wurtzite AlN, complex of an yttrium-for-aluminum substitution and a nitrogen monovacancy, charge +2, spin 1/2, about Cs symmetry, nucleus: Al with 4 N at 1.88 to 1.94 Å, 2.95 Å from the atom with the most spin, mean of 2 alike / hybrid DFT (HSE06) (remark: rough, as it's sensitive to the k-mesh; the isotropic part lacks core polarization) / principal ²⁷Al hyperfine value (smallest in size) 11.6 MHz / principal ²⁷Al hyperfine value (middle in size) 11.8 MHz / principal ²⁷Al hyperfine value (largest in size) 13.5 MHz
ordered Hf0.5Zr0.5O2 in Pc, complex of an aluminum-for-hafnium substitution and a nitrogen-for-oxygen substitution, polar orthorhombic phase, Hf and Zr in alternate (001) planes, charge -1, spin 1/2, on the O site with 2 Hf and 1 Zr at a mean 2.11 Å, about C1 symmetry, nucleus: Al with 5 O at 1.91 to 2.06 Å and 1 N at 1.97 Å, part of the defect, 1.97 Å from the atom with the most spin / hybrid DFT (HSE06) (remark: this charge is never the stable one; the isotropic part lacks core polarization) / principal ²⁷Al hyperfine value (smallest in size) -34.6 MHz / principal ²⁷Al hyperfine value (middle in size) -37.1 MHz / principal ²⁷Al hyperfine value (largest in size) -37.3 MHz
alpha-Al2O3 in R-3c, sulfur-for-oxygen substitution, charge +1, spin 1/2, about C2 symmetry, nucleus: Al with 5 O at 1.77 to 2.09 Å and 1 S at 2.28 Å, 2.28 Å from the atom with the most spin, mean of 2 alike / hybrid DFT (HSE06) (remark: this charge is never the stable one; the isotropic part lacks core polarization) / principal ²⁷Al hyperfine value (smallest in size) -2.94 MHz / principal ²⁷Al hyperfine value (middle in size) -3.30 MHz / principal ²⁷Al hyperfine value (largest in size) 5.22 MHz
monoclinic HfO2 in P21/c, Al on Hf's site next to Zr on Hf's site, charge 0, spin 1/2, about C1 symmetry, nucleus: Al with 6 O at 1.85 to 2.12 Å, part of the defect, 2.12 Å from the atom with the most spin / hybrid DFT (HSE06) (remark: a lower, rearranged state exists; the isotropic part lacks core polarization) / principal ²⁷Al hyperfine value (smallest in size) -12.8 MHz / principal ²⁷Al hyperfine value (middle in size) -15.3 MHz / principal ²⁷Al hyperfine value (largest in size) -15.3 MHz